Computed values

InGaZnO₄ in the amorphous phase, Ga atom (bonded to 5 O; 3.94 Å from the defect) at an O vacancy holding one H (charge +1; as H on metal; the missing O was bonded to 1 Ga and 2 Zn; nearest metals Ga at 1.7 Å, Zn at 2.2 Å, Zn at 2.3 Å, Ga at 3.2 Å and Ga at 3.4 Å) by LAK on r2SCAN geometries (remark: such values missed their lab check; a learned potential made the glass) => ⁷¹Ga quadrupole coupling constant (C_Q) 25.9 MHz